rev-vdW-DF2 predicts that the bond scission of adsorbed CH3N(CH)CH3 that gives CH3N(C)CH3* and H* on cobalt (0001) (remark: this method missed its lab check) has an activation energy (Ea) relative to the adsorbed reactant state of 0.09 eV.